First-principles data

crystal & symmetry & functional & result \\
\hline
Ca$_3$Rh$_2$Sr$_2$ & C2/m, no. 12 & r²SCAN & states at the Fermi level per eV per atom of its element (Sr 4d) 0.52; states at the Fermi level per eV per atom of its element (Ca 3d) 0.31; states at the Fermi level per eV per atom of its element (Rh 4d) 0.27 \\
Ag$_4$CaIn$_6$ & I-42m, no. 121 & r²SCAN & states at the Fermi level per eV per atom of its element (Ca 3d) 0.38; states at the Fermi level per eV per atom of its element (Ag 4d) 0.066; states at the Fermi level per eV per atom of its element (In 5s) 0.12; states at the Fermi level per eV per atom of its element (In 5p) 0.37 \\
ZnGe13Si17P & P1 & r²SCAN & states at the Fermi level per eV per atom of its element (Zn 3d) 0.041; states at the Fermi level per eV per atom of its element (Ge 4s) 0.007; states at the Fermi level per eV per atom of its element (Ge 4p) 0.13; states at the Fermi level per eV per atom of its element (Si 3p) 0.15; states at the Fermi level per eV per atom of its element (P 3p) 0.10 \\
AgCuNi$_2$Sc$_4$ & R-3m, no. 166 & r²SCAN & states at the Fermi level per eV per atom of its element (Sc 3d) 0.73; states at the Fermi level per eV per atom of its element (Ni 3d) 0.48; states at the Fermi level per eV per atom of its element (Cu 3d) 0.12; states at the Fermi level per eV per atom of its element (Ag 4d) 0.084 \\
Hf4Rh12P & Im-3m & r²SCAN & states at the Fermi level per eV per atom of its element (Hf 5d) 0.30; states at the Fermi level per eV per atom of its element (Rh 4d) 0.84; states at the Fermi level per eV per atom of its element (P 3p) 0.072 \\
AuPt$_{12}$Sb$_3$ & P4/mmm, no. 123 & r²SCAN & states at the Fermi level per eV per atom of its element (Pt 5d) 0.46; states at the Fermi level per eV per atom of its element (Au 5d) 0.12; states at the Fermi level per eV per atom of its element (Sb 5s) 0.023; states at the Fermi level per eV per atom of its element (Sb 5p) 0.13 \\
HLaMgSi & P4/nmm, no. 129 & r²SCAN & states at the Fermi level per eV per atom of its element (La 5d) 0.042; states at the Fermi level per eV per atom of its element (La 4f) 0.012; states at the Fermi level per eV per atom of its element (Si 3p) 0.040; states at the Fermi level per eV per atom of its element (H 1s) 0.008 \\
As$_3$SeTe$_4$Y$_8$ & R-3m, no. 166 & r²SCAN+rVV10 & states at the Fermi level per eV per atom of its element (Y 4d) 0.55; states at the Fermi level per eV per atom of its element (As 4s) 0.005; states at the Fermi level per eV per atom of its element (As 4p) 0.053; states at the Fermi level per eV per atom of its element (Te 5s) 0.004; states at the Fermi level per eV per atom of its element (Te 5p) 0.073; states at the Fermi level per eV per atom of its element (Se 4p) 0.045 \\